Calculated properties

Crystal & Case & Theory & Remark & Result \\
\hline
amorphous Zn46Al30In17Hf7 oxide & - & r²SCAN+rVV10 & a learned potential made the glass & density 5.445 g cm⁻³; E 115.991 GPa; mean number of nearest neighbours around a cation 4.641; average nearest-neighbor bond length 1.972 Å; energy of formation -2.331 eV/atom \\
amorphous Si$_{0.415}$C$_{0.244}$N$_{0.341}$:H (18 at.% H, mass density 2.262 g cm⁻³) & - & r²SCAN with HSE06's shift & a learned potential made the glass; this method failed a lab check: refractive index & index of refraction at 633 nm 2.046 \\
amorphous Ge–As–Se (47 at.% Ge, 8 at.% As and 45 at.% Se) & - & r²SCAN+rVV10 & a learned potential made the glass & constant-volume specific heat (harmonic approximation, 100 K) 0.226 J g⁻¹ K⁻¹; constant-volume specific heat (harmonic approximation, 150 K) 0.272 J g⁻¹ K⁻¹; constant-volume specific heat (harmonic approximation, 200 K) 0.294 J g⁻¹ K⁻¹; constant-volume specific heat (harmonic approximation, 250 K) 0.306 J g⁻¹ K⁻¹; constant-volume specific heat (harmonic approximation, 300 K) 0.313 J g⁻¹ K⁻¹; constant-volume specific heat (harmonic approximation, 400 K) 0.320 J g⁻¹ K⁻¹ \\
amorphous Sb47Se29Te24 & - & r²SCAN+rVV10 & a learned potential made the glass; this method failed its lab check; its conductivities tend to be low & AF thermal conductivity at 600 K 0.165 W m⁻¹ K⁻¹ \\
amorphous NiP (atomic ratio Ni:P = 75:25) & - & DFT (r2SCAN) & a learned potential made the glass & constant-volume specific heat (harmonic approximation, 500 K) 0.462 J g⁻¹ K⁻¹; constant-volume specific heat (harmonic approximation, 600 K) 0.468 J g⁻¹ K⁻¹ \\
amorphous Zr94Sc6 oxide & - & r²SCAN+rVV10 & a learned potential made the glass & κ$_{min}$ (Cahill-Pohl, 300 K) 1.1 W m⁻¹ K⁻¹; high-temperature k$_{min}$ from the Cahill model 1.3 W m⁻¹ K⁻¹; compressional wave velocity 6.00 km s⁻¹; shear sound velocity 3.09 km s⁻¹ \\
amorphous silicon magnesium tantalum oxide (Mg/(Si+Mg+Ta) = 0.16, Ta/(Si+Mg+Ta) = 0.05) & - & DFT (r2SCAN) & a learned potential made the glass & ΔE$_f$ -2.906 eV/atom \\
amorphous HfSiLaO$_x$ (Hf:Si:La = 58:24:18) & - & r²SCAN+rVV10 & a learned potential made the glass & average Hf Born effective charge Z* 4.83 e; average La Born effective charge Z* 4.19 e; average O Born effective charge Z* -2.30 e; average Si Born effective charge Z* 3.44 e \\
amorphous Fe–Nb–B (63 at.% Fe, 13 at.% Nb and 24 at.% B) & - & DFT (r2SCAN) & a learned potential made the glass & density 7.46 g cm⁻³ \\
amorphous AlSiO (atomic ratio Al:Si:O = 25:12.5:62.5) & $\mathrm{Cu_{Al}}$, site-averaged & hybrid DFT (HSE06) & this method failed its lab check; a learned potential made the glass; HSE06 spreads holes too much in silica; the carrier often lies away from the defect & charge-state transition level (0/1+) referenced to the VBM 0.56 eV; charge-state transition level (0/1+) under the CBM 5.17 eV \\
amorphous Sn61Zn24Ga15 oxide & - & r²SCAN with HSE06's shift & a learned potential made the glass & index of refraction at 633 nm 2.050 \\
amorphous aluminum scandium lanthanum oxide (Al$_{0.54}$Sc$_{0.28}$La$_{0.18}$O$_{1.5}$) & - & r²SCAN with HSE06's shift & a learned potential made the glass & calculated band gap energy by the Tauc method 5.731 eV; index of refraction at 633 nm 1.868 \\